Simulation summary

orthorhombic ordered Cd₀.₈₇₅Hg₀.₁₂₅Se₀.₇₅Te₀.₂₅ (Amm2, orthorhombic), arsenic on the selenium site (site 4 of 4), 1 in 12; PBEsol; lattice parameter a: 4.378 Å; b: 17.41 Å; c-axis length: 12.41 Å; average distance from the dopant site to its 4 nearest neighbors: 2.569 Å; change in cell volume per atom: -0.238 %